Calculated properties

Calculations on cubic MnFeCo$_2$ (Fm$\bar{3}$m, cubic) with DFT-r2SCAN yield an E$_{form}$ of -0.20 eV per atom.
With DFT-PBEsol, we obtain for orthorhombic PbCeTeO$_6$ (Pna2$_1$, orthorhombic) a computed VBM–CBM gap of 1.65 eV.